First-principles data

Crystal  Symmetry  System  Theory  Remark  Result
AuK₃O₂Rb₂Te  No. 115  -  HSE06  -  volume 31.9 Å³/atom
Cu₄Ni₂Sc (101) surface  No. 139  7.4 Å film  LDA  doubtful: it includes the strain energy of another functional's geometry  surface energy 2.20 J/m2